Calculations on Ga on Al's site next to La on Al's site in α-Al2O3 (space group R-3c) (charge +1, spin 1/2, about C1 symmetry, nucleus: O with 2 Al at 1.89 to 1.94 Å, 1 Ga at 1.94 Å, 1 O at 2.13 Å and 1 La at 2.22 Å, 2.13 Å from the atom with the most spin) with HSE06 hybrid DFT yield a smallest-magnitude principal value of the ¹⁷O hyperfine tensor of -14.4 MHz, a ¹⁷O A-tensor eigenvalue of intermediate magnitude of -15.5 MHz, a largest-magnitude principal value of the ¹⁷O hyperfine tensor of -177 MHz and a core-polarization contribution to the ¹⁷O isotropic hyperfine coupling constant of 45.2 MHz.